Simulation summary

With r2SCANh, we obtain for Cd2Ti3O8 (space group P63mc, #186) (remark: without LO-TO splitting) a highest-frequency Γ mode without LO–TO splitting of 735 cm^-1.
Calculations on V2MoRu (space group F-43m, #216) with DFT (r2SCAN) yield a magnetization M of 0.0 Bohr magnetons per atom.
Calculations on Zn2PN3 (space group Cmc21, #36) (temperature: 300, mass of: P, mass: 50.9) with Boltzmann equation in r2SCAN, with P's mass set to 50.9 yield an off-diagonal share of the phonon thermal conductivity at room temperature from r2SCAN Boltzmann transport with one atomic species assigned a different mass of 0.63 %, a 4-phonon to total scattering rate ratio τ_4ph⁻¹/τ_tot⁻¹ for heat-carrying modes with one element's mass rescaled (phonon BTE, r2SCAN, 300 K) of 4.3 %, a phonon mean free path at 50% cumulative lattice thermal conductivity at room temperature (BTE, r2SCAN, one element's mass changed) of 299.8 nm, a κ_ph,a (300 K, r2SCAN BTE, modified mass for one atomic species) of 29.89 W/m-K, a κ_L along b at room temperature (r2SCAN, phonon BTE, modified mass for one element) of 27.60 W/m-K and a phonon thermal conductivity in the c direction at room temperature from the BTE with r2SCAN force constants and one element assigned a different mass of 33.18 W/m-K.
Calculations on HgZn2S3 (space group Fdd2, #43) with BSE on r2SCAN yield a S K-edge XLD of 0.20 Mb and an energy of the first S K-edge peak below the conduction band minimum (BSE) of -2.3 eV.
Calculations on ordered Ga0.75Al0.25P (space group I-42m, #121) with G0W0@r2SCAN, with spin-orbit coupling where it matters, at 300 K yield a DOS mass of holes m_dh from G0W0 quasiparticle bands of 0.97 mₑ.
With r2SCAN+rVV10, we obtain for a (100) slab of In5Se8 (space group F-43m, #216) a surface energy γ of 0.2 J m-2.
Calculations on Ca4YO(BO3)3 (space group Cm) with DFT (r2SCAN) yield a lattice contribution to the thermal conductivity along a at room temperature (Boltzmann transport, r2SCAN functional) of 1.68 W/m-K, a component of the lattice thermal conductivity tensor along b at room temperature (DFT-r2SCAN, BTE) of 1.59 W/m-K, a c-axis lattice thermal conductivity at room temperature from the Boltzmann transport equation with r2SCAN of 2.22 W/m-K, a r2SCAN BTE mean free path Λ_50 at 50% thermal conductivity accumulation at room temperature of 4.8 nm, a Tr(κ_L)/3 of the isotopically pure material at room temperature (BTE, r2SCAN functional) of 1.87 W/m-K and a four-phonon scattering fraction for heat-carrying modes at room temperature from the Boltzmann transport equation with r2SCAN of 31.0 %. When it is measured, the thermal conductivity is 2.6 W/(m K) (single crystal, along X, 293 K, along dielectric axis X) and the thermal conductivity is 3.01 W/(m K) (single crystal, along Z, 293 K, along dielectric axis Z).
Calculations on Ag3SbSe4 (space group I-42m) with r2SCAN+rVV10 yield a magnetization M of 0.0 Bohr magnetons per atom.